{"formula": "Li4SeS", "sg": "I41/amd", "xc": "r2SCAN + SOC", "valence split off energy [eV]": 0.25, "valence spin splitting [meV]": 0.00, "valence spin splitting coefficient α [eV Å]": 0.00, "conduction spin splitting [meV]": 0.00, "conduction spin splitting coefficient α [eV Å]": 0.00}
{"formula": "Au₃PtLa₂Ge₄", "sg": "#115", "xc": "r²SCAN", "colour CIELAB (L*)": 78, "colour CIELAB (a*)": 1, "colour CIELAB (b*)": 3, "colour CIELAB (C*)": 3}
{"formula": "GaFe₄Ti₅", "sg": "#123", "xc": "r²SCAN", "wavelength (dip in reflectance) [nm]": 440, "reflectance (dip in reflectance) [%]": 48}
{"formula": "EuKSiS₄", "sg": "#4", "xc": "r²SCAN", "log moment slope with log volume": 0.09, "hydrostatic bulk modulus [GPa]": 22.0}